1. monoclinic zirconium oxide, complex formed by a chlorine-for-oxygen substitution and a magnesium-for-zirconium substitution (ClO–MgZr), charge -1, on the O site with 3 Zr at 2.05 to 2.16 Å, atom: Mg with 5 O at 1.95 to 2.24 Å and 1 Cl at 2.32 Å, part of the defect: r2SCAN ground-state q_Bader(Mg) 1.68 e
2. tetragonal SrTiO3 (I4/mcm), Ir on Ti's site, net spin 2 μB at charge +1 and 1 μB at charge 0: HISS (remark: depends on the cell's size; may include a distortion of the host itself) configuration-coordinate difference ΔQ between the q = +1 and q = 0 equilibrium geometries 1.67 amu^½ Å, peak atomic displacement for the +1/0 charge-state pair 0.10 Å
3. amorphous Ga-Zn oxide (Ga:Zn = 1:5), O atom (bonded to 3 Zn; to 4 Zn without the defect; 3.21 Å from the defect) at an O vacancy (charge +2; the missing O was bonded to 2 Ga and 1 Zn; nearest metals Zn at 2.3 Å, Ga at 2.9 Å, Ga at 2.9 Å, Zn at 3.0 Å and Zn at 3.2 Å): HSE06 on r²SCAN geometries (remark: such values missed their lab check; a learned potential made the glass; includes a lasting rearrangement of the glass) oxygen-17 quadrupolar coupling C_Q 4.18 MHz
4. α-quartz SiO₂(0001) with 9.7 F per nm² and adsorbed O₂, not dissociated, surface concentration 0.70E14 cm-2: r²SCAN+rVV10 Bader charge on the adsorbate (net, positive for electron loss) 0.00 e, ΔE_vac on adsorption -0.03 eV, adsorbate magnetic moment, Hirshfeld spin analysis, magnitude 1.99 Bohr magnetons
5. t-KNbO₃(001) (space group P4mm) between Co-terminated CoAl(001) electrodes in short circuit, film of 16 cation layers, bottom termination NbO₂, top termination KO, CsCl-structure CoAl electrodes matched to the film lattice, ideal abrupt interfaces, single-domain, P directed away from the bottom interface: r²SCAN+rVV10 (remark: not checked against measurements; carriers spilled into the film in r2SCAN+rVV10, so barriers and fields reflect a pinned band edge, not the interface) normal component of the zero-field polarisation for the structure at the film's mid-thickness 30.5 μC/cm², electric displacement D at the film center 29.6 μC/cm²
6. solid V2(OiPr)8, molecular crystal, space group P-1, Z = 1 in the primitive cell: rev-vdW-DF2 calculated density 1.206 g/cm³, lowest optic mode frequency at the Brillouin-zone centre 28 cm⁻¹
7. cluster-model (Si10, H-capped, (100)-like) edge SiHF-Si bond under oxidation by H₂O₂ with HF in aqueous solution, extra explicit H2O: 3, etchant: 1 M and preassociated, oxidation: multistep: PBE0-D3(BJ)/SMD//B3LYP-D4 (remark: this method missed its lab check; the change with temperature is unreliable) log10 of the pseudo-first-order Eyring rate constant per bond in s⁻¹ at 80 °C and 1 mol/L preassociated etchant 2.7
8. SiO2 on Si(001), Si dangling bond (backed by three Si, a centre of the Pb family) with added H near the interface, 1.0 Å into the Si from interface 1: HISS (remark: one site in one model; shallow levels aren't counted; a lower structure may be missing) stable charge state throughout the Si band gap 0.00 e
9. CdS (F-43m), in shear on (111) along [11-2], other stresses relaxed: HSE06 on r²SCAN geometries (remark: on a coarse k-mesh that may miss the band edges) energy gap Eg at the strain of maximum r2SCAN stress 1.67 eV
10. 4H-SiC (P63mc), Be on Si's site next to Ti on Si's site, 4H polytype, charge -1, spin 1/2, on the hexagonal site of Si and the quasi-cubic site of Si, about C1 symmetry, nucleus: Si with 4 C at 1.86 to 1.90 Å, 1.86 Å from the atom with the most spin, the highest in isotropic coupling's size of 3 such: HSE06 atomic spin population (Voronoi partitioning) 0.005 electrons, atomic s spin population ρs (PAW sphere) -0.003 electrons, site-projected net spin of p character (PAW sphere) -0.005 electrons, integrated d spin density inside the atomic PAW sphere 0.010 electrons
11. bixbyite indium sesquioxide (Ia-3), selenium-for-oxygen substitution (SeO), total magnetic moment 0 μB for q = +6 and 1 μB for q = +5: HISS (remark: it has rearranged away from the named sites; one charge is never the lowest (negative U); an unsure charge correction; one vibration describes it poorly; from an extrapolated curve; such values missed their lab check) mean number of phonons emitted (Huang–Rhys factor) on relaxing in charge state +5 from the charge +6 geometry 73
12. CCHCHCHCCHCHC* dissociation into CHCHCHC* and CCHCHC* on O-precovered Rh(111) (6.0 O/nm²), supercell area of 1.01 nm²: r²SCAN+rVV10//rev-vdW-DF2 (remark: the same calculation in rev-vdW-DF2 missed its lab check on clean surfaces' barriers; the layer rearranges into a higher form than its reference, and a lower one may exist; the slab's lower magnetic state isn't used) activation energy (Ea) relative to the adsorbed reactant state 1.21 eV
13. RuCl₂(CO)₃* → RuCl₂(CO)₂* + CO* on NH-precovered Ru(0001) (7.9 NH/nm²), supercell area of 1.02 nm²: harmonic transition-state theory on r²SCAN+rVV10//rev-vdW-DF2 (remark: the same calculation in rev-vdW-DF2 missed its lab check on clean surfaces' barriers; the layer rearranges into a higher form than its reference, and a lower one may exist; the barrier may be too high, as the path starts above the reactants' lowest state; may be too fast, as any rise to the separated fragments isn't counted) decadic logarithm of the forward rate coefficient in s⁻¹ at 200 °C 8.7, decadic logarithm of the forward rate coefficient in s⁻¹ at 300 °C 9.4, decadic logarithm of the forward rate coefficient in s⁻¹ at 400 °C 9.9
14. atomic H on the (110) facet of CoAl terminated by both Al and Co, precovered with 6.6 AlCl per square nanometre, supercell area of 0.91 nm²: rev-vdW-DF2 (remark: this method missed its lab check on clean surfaces) E_f [reference species: H₂(g)] -0.61 eV, ΔE_ads relative to the clean surface (positive = weaker adsorption) 0.12 eV
15. clean (110) surface of molybdenum, band of the Al-C stretch of CH3 bonded to Al (one mode per cell) at the reacting site after the step AlMe3 → AlMe2* + Me*, 1.1 nm² surface cell: rev-vdW-DF2 (remark: such values missed their lab check in r2SCAN+rVV10; the product may have lower forms) harm. freq. 619 cm⁻¹
16. Rh interstitial in a-GeS₂, total cell charge +2, mean over cells of the lowest-energy site: r2SCAN (remark: a learned potential made the glass; the guest binds to a flaw of the glass in some cells; an electronic state is unsure; charge or spin leaves the guest in some cells) QB(Rh) 0.19 e, total spin moment of the cell 1 Bohr magnetons
17. NH3 adsorbed on Ir(211) precovered with 1.6 (Cp) per nm², 1.82 nm² cell: rev-vdW-DF2 shortest N-Ir distance (adsorbate N, surface Ir) 2.15 Å, longest N–H bond in the adsorbed species 1.03 Å
18. bare (001) surface of C54-TiSi₂, F atom (bonded to Ti of the surface) of reacted TaF5 (split into F4Ta (on Si and Ti) and F (on Ti)), surface coverage 0.64 nm⁻²: r²SCAN ΔSCF on r²SCAN+rVV10 geometries (remark: not checked against measurements; the thin slab distorts; the surface is metastable, as it has a lower form; other products may be lower) ΔEB(F 1s) + Φ(adsorbate-free surface), relative to the average over 5 F bonded to Ta in gaseous TaF₅ -5.69 eV, initial-state part of the F 1s shift (relative to F bonded to Ta in gaseous TaF5, a mean over 5 such atoms, after adding the adsorbate-free surface's work function) -2.51 eV, final-state (screening) part of the F 1s shift (relative to F bonded to Ta in gaseous TaF5, a mean over 5 such atoms, after adding the adsorbate-free surface's work function) -3.18 eV
19. Nb (Im-3m), Cl migration by the interstitial mechanism, under 1 bar each of HCl and H2, as if the solution stayed dilute and no compound formed: r²SCAN+rVV10 + harmonic transition-state theory on rescaled r²SCAN geometries and vibrations (remark: not checked against measurements) common logarithm of the permeability coefficient in atoms per metre per second at 100 °C -17.8, common logarithm of the permeability coefficient in atoms per metre per second at 400 °C -2.3, common logarithm of the permeability coefficient in atoms per metre per second at 800 °C 5.0
20. amorphous 1:4:1 indium-gallium-zinc oxide, O atom (neighbours Ga at 1.81 Å (which has 4 O), Ga at 1.92 Å (5 O), Ga at 1.97 Å (5 O)), pristine, quenched model 8, 1 eV broadening, energies calibrated against the measured ZnO peak: r²SCAN with a full core hole (remark: such values missed their lab check; a learned potential made the glass) oxygen K-edge XAS onset (0.25 Mb cross-section threshold) 532.19 eV, O K-edge absorption centroid position in the 528–548 eV window 538.88 eV, location of the 1st of 2 maxima in the O K-edge absorption cross-section 534.6 eV, photon energy of O K-edge absorption peak 2 of 2 539.3 eV
21. amorphous InGaZnO₄ with a surface OH density of 6.9 nm⁻², band of the Ga-O stretch of OH bonded to Ga (the higher in wavenumber of 2 such; one mode per cell) at the reacting site after the step O-ZrCl3* + H2O → O-ZrCl2(OH)* + HCl (earlier: ZrCl4 binds at O-H and loses Cl as HCl), 1.2 nm² surface cell: r²SCAN+rVV10 (remark: such values missed their lab check in r2SCAN+rVV10; one small patch, and a learned potential made the glass; other bonds also changed, which the equation doesn't show; the product may have lower forms) harm. freq. 675 cm⁻¹, harmonic frequency of the deuterated isotopologue (D replacing H) 659 cm⁻¹
22. non-polar orthorhombic Hf₀.₇₅Zr₀.₂₅O₂ (space group Pbcn) doped with 3.12 cat.% Ge, unstressed, disorder represented by a single Hf₂₃Zr₈GeO₆₄ quasirandom cell: r²SCAN+rVV10 effective coordination number (ECN) of Ge 5.9, mean bond length at Ge sites 1.927 Å, effective coordination number (ECN) of Hf 5.8, mean bond length at Hf sites 2.080 Å, effective coordination number (ECN) of Zr 5.8, mean bond length at Zr sites 2.095 Å
23. amorphous In-Ga-O with In:Ga = 1:2, O atom (bonded to 3 Ga; 3.84 Å from the defect) at interstitial H (charge -1; as H on metal; nearest metals Ga at 1.6 Å, In at 1.9 Å, Ga at 2.9 Å, Ga at 3.3 Å and In at 3.6 Å): LAK on r²SCAN geometries (remark: such values missed their lab check; a learned potential made the glass; usually not the lowest form at this charge) oxygen-17 quadrupolar coupling C_Q 4.94 MHz
24. MgF2(110), ligand transfer F* + AlCl2(CH3) → Cl* + AlFCl(CH3), which hands Cl to a top Mg atom (originally bonded to 5 F), 1.58 nm² cell: RPBE//r²SCAN+rVV10 (remark: r2SCAN+rVV10 missed its lab check on barriers; no saddle was found; the ligand ends on another atom) ΔE‡ relative to the adsorbed state 1.10 eV